Simulation summary

Q: What does HSE06 give for an In dangling bond (backed by two As and one O) with added OH near the interface of Al2O3 on In-terminated InAs(001) (depth 0.5 Å in InAs from interface 2, between its lower cation-terminated (001) face and Al2O3) (remark: one site in one model; the site was built around H, so may be tight; a lower structure may be missing; the passivant also bonds to other atoms; not checked against measurements)?
A: The binding energy (positive if bound) relative to a free OH radical (charge 0 before and after) is 3.98 eV.

Task: estimate the HSE06 result for a regular Si-Si bond with added OH near the interface of Si4O5N2 on Si(001) (z = 1.0 Å into Si, with z = 0 at interface 1) (remark: one site in one model; a lower structure may be missing; its rebonding leaves an atom further out short of a bond; the defect moves or rebonds away from this site; not checked against measurements).
Answer: binding energy (positive if bound) relative to a free OH radical (charge 0 before and after) 2.73 eV

Task: estimate the HSE06 result for Ge dangling bond with three Ge back-bonds in the presence of added OH, near the GeO2/Ge(001) interface (z = 1.4 Å into Ge, with z = 0 at interface 2) (remark: one site in one model; the site was built around H, so may be tight; a lower structure may be missing; the passivant also bonds to other atoms; its depth differs with its charge; not checked against measurements).
Answer: binding energy (positive if bound) relative to a free OH radical (charge 0 before and after) 3.18 eV, binding energy (positive if bound) relative to a free OH radical (Fermi level at the VBM of Ge) 3.18 eV, binding energy (positive if bound) relative to a free OH radical (Fermi level at mid-gap of Ge) 2.97 eV and binding energy (positive if bound) relative to a free OH radical (Fermi level at the CBM of Ge) 2.64 eV

Q: What does HISS give for a Ge dangling bond (backed by two Ge and one Si) with added OH near the interface of SiO2 on relaxed Si0.25Ge0.75(001) (0.5 Å into the Si0.25Ge0.75 from interface 2) (remark: one site in one model; the site was built around H, so may be tight; a lower structure may be missing; not checked against measurements)?
A: The binding energy (positive if bound) relative to a free OH radical (charge 0 before and after) is 3.80 eV, the binding energy (positive if bound) relative to a free OH radical (Fermi level at the VBM of Si0.25Ge0.75) is 3.80 eV, the binding energy (positive if bound) relative to a free OH radical (Fermi level at mid-gap of Si0.25Ge0.75) is 3.55 eV and the binding energy (positive if bound) relative to a free OH radical (Fermi level at the CBM of Si0.25Ge0.75) is 3.00 eV.

Q: What does r2SCAN give for a Ga dangling bond (backed by two As and one O) with added OH near the interface of Al2O3 on cation-terminated In0.5Ga0.5As(001) (depth 0.3 Å in In0.5Ga0.5As from interface 2, between its lower cation-terminated (001) face and Al2O3) (remark: one site in one model; the site was built around H, so may be tight; a lower structure may be missing; the passivant also bonds to other atoms; not checked against measurements)?
A: The binding energy (positive if bound) relative to a free OH radical (charge 0 before and after) is 4.47 eV, the binding energy (positive if bound) relative to a free OH radical (Fermi level at the VBM of In0.5Ga0.5As) is 3.61 eV, the binding energy (positive if bound) relative to a free OH radical (Fermi level at mid-gap of In0.5Ga0.5As) is 3.70 eV and the binding energy (positive if bound) relative to a free OH radical (Fermi level at the CBM of In0.5Ga0.5As) is 3.80 eV.

Task: estimate the HSE06 result for OH added to a Si dangling bond backed by two N and one O, near the interface between Si2N2O and the (001) face of Si (3.4 angstroms inside the Si2N2O (amorphous) from interface 2) (remark: one site in one model; the site was built around H, so may be tight; a lower structure may be missing; the passivant also bonds to other atoms; not checked against measurements).
Answer: binding energy (positive if bound) relative to a free OH radical (charge 0 before and after) 4.69 eV, binding energy (positive if bound) relative to a free OH radical (Fermi level at the VBM of Si) 2.90 eV, binding energy (positive if bound) relative to a free OH radical (Fermi level at mid-gap of Si) 3.46 eV and binding energy (positive if bound) relative to a free OH radical (Fermi level at the CBM of Si) 4.03 eV

Task: estimate the r2SCAN result for a Si dangling bond (backed by three C) with added OH near the interface of SiO2 on the polar faces of 4H-SiC (model 2) (0.8 Å into the 4H-SiC from interface 1, the Si face, (0001), of 4H-SiC against SiO2) (remark: one site in one model; the site was built around H, so may be tight; a lower structure may be missing; its depth differs with its charge; not checked against measurements).
Answer: binding energy (positive if bound) relative to a free OH radical (charge 0 before and after) 4.88 eV, binding energy (positive if bound) relative to a free OH radical (Fermi level at the VBM of 4H-SiC) 3.61 eV, binding energy (positive if bound) relative to a free OH radical (Fermi level at mid-gap of 4H-SiC) 4.88 eV and binding energy (positive if bound) relative to a free OH radical (Fermi level at the CBM of 4H-SiC) 4.79 eV